Calculated properties

With DD-r²SCAN, we obtain for the La-vacancy pair (La_Hf–v_O) in m-HfO2 (at the O site with 3 Hf neighbors (average distance 2.08 Å), spin moment 0 μB in the +1 charge state and 1 μB in the 0 charge state) a (+/0) defect level above the top of the valence band of 4.37 eV and a (+/0) defect level below the bottom of the conduction band of 2.21 eV. Calculations on a loss peak (mostly the O-H stretch of hydrogen-bonded OH bonded to Si) in the infrared difference spectrum (after less before, reacting groups only, field normal to the surface, 20 cm-1 line width) of the step O-SiHCl2* + H2O → O-SiHCl(OH)* + HCl (earlier: SiHCl3 binds at O-H and loses Cl as HCl) on amorphous SiO2 surface model (OH coverage = 4.1 nm⁻²) (cell area 1.5 nm²) with r²SCAN+rVV10 (remark: not checked against measurements; one small patch, and a learned potential made the glass; the product may have lower forms) yield an equivalent single-line IR intensity of the bleach (peak-height basis, per cell) of 18 km/mol. Calculations on the reaction Ru(tmm)(CO)3 → C7H5O3Ru* + H* (by C-H scission; Ru(tmm)(CO)3 = tricarbonyl(trimethylenemethane)ruthenium) at a full inhibitor layer of butanethiol (bound by BuSH → C4H9S* + ½ H2; 5.9 per nm²), less one molecule per cell, on bare Mo(110) (1.54 nm² cell) with r²SCAN+rVV10 (remark: an unconfirmed saddle) yield a partial charge of the reacting Mo atom at the transition state from Bader analysis of 0.38 e, a partial charge of the reacting C atom at the transition state from Bader analysis of -0.49 e and a partial charge of the reacting H atom at the transition state from Bader analysis of -0.14 e. Calculations on the (30-32) twin boundary in TaN of WC structure type with DFT (PBEsol) (remark: not checked against measurements; a lower structure may exist; the cut leaves faces that lie above the crystal's plain ones) yield a work of separation of 4.69 J/m2.